Simulation summary

[r2SCAN meta-GGA] SrTa2O6 (strontium metatantalate) (P6_3/mcm, hexagonal): mass per unit volume = 6.94 g/cm³, cohesive energy = 7.12 eV/atom
[r²SCAN+U] NiCuRbF6 (F-43m, cubic): mass per unit volume = 4.44 g/cm³, energy relative to competing phases = 62 meV per atom
[r²SCAN+rVV10] CrNiO3 (R32, rhombohedral): mass per unit volume = 5.67 g/cm³, cohesive energy = 5.25 eV/atom, N(E_F) = 0.342 per eV per atom
[r2SCAN meta-GGA] CaRuZnP2 (P4/nmm), no spin: mass per unit volume = 4.90 g/cm³, cohesive energy = 4.14 eV/atom, N(E_F) = 0.22 per eV per atom
[r2SCAN meta-GGA] UCuP2 (I4/mmm): mass per unit volume = 8.85 g/cm³, energy relative to competing phases = 16 meV per atom, cohesive energy = 4.83 eV/atom, N(E_F) = 0.65 per eV per atom; vs measured: UCuP2 (tetragonal): density 9.01 g/cm³
[r2SCAN meta-GGA] Be3H4F2 (P1, triclinic): mass per unit volume = 1.26 g/cm³, energy relative to competing phases = 61 meV per atom, cohesive energy = 3.67 eV/atom
[r2SCAN meta-GGA] CrB2 (R-3m): mass per unit volume = 5.26 g/cm³, energy relative to competing phases = 13 meV per atom, cohesive energy = 5.63 eV/atom, N(E_F) = 0.33 per eV per atom; vs measured: CrB2 (P6/mmm): density 5.2 g/cm³
[r2SCAN meta-GGA] Fe2CaF6 (P-31m, trigonal): mass per unit volume = 3.67 g/cm³, energy relative to competing phases = 48 meV per atom, cohesive energy = 4.80 eV/atom
[r2SCAN meta-GGA] CrScS2 (P-3m1, trigonal): mass per unit volume = 3.83 g/cm³, energy relative to competing phases = 93 meV per atom, cohesive energy = 4.86 eV/atom, N(E_F) = 0.31 per eV per atom
[r2SCAN meta-GGA] Al5Fe2 (C2/m, monoclinic): mass per unit volume = 4.06 g/cm³, energy relative to competing phases = 64 meV per atom, cohesive energy = 4.07 eV/atom, N(E_F) = 0.51 per eV per atom; vs measured: Al5Fe2 (orthorhombic, Cmcm): density 4.11 g/cm³
[r2SCAN meta-GGA] Ga3Ba2Si (P-6m2, hexagonal): mass per unit volume = 5.09 g/cm³, cohesive energy = 3.43 eV/atom, N(E_F) = 0.52 per eV per atom
[r2SCAN meta-GGA] TiPrLiO4 (P4/nmm, tetragonal): mass per unit volume = 5.10 g/cm³, energy relative to competing phases = 11 meV per atom
[r²SCAN+rVV10] La2SbI2 (P-3m1, trigonal): mass per unit volume = 5.52 g/cm³, energy relative to competing phases = -45 meV per atom, cohesive energy = 4.48 eV/atom, N(E_F) = 0.36 per eV per atom
[r2SCAN meta-GGA] Sn2TiZr4Sb2 (C222_1, orthorhombic): mass per unit volume = 7.58 g/cm³, energy relative to competing phases = 29 meV per atom, cohesive energy = 5.00 eV/atom, N(E_F) = 0.33 per eV per atom
[r2SCAN meta-GGA] CsLuS2 (R-3m): mass per unit volume = 5.55 g/cm³, energy relative to competing phases = -65 meV per atom, cohesive energy = 4.81 eV/atom
[r2SCAN meta-GGA] Y2AlGe2 (Immm): mass per unit volume = 5.45 g/cm³, energy relative to competing phases = 5 meV per atom, cohesive energy = 4.74 eV/atom, N(E_F) = 0.50 per eV per atom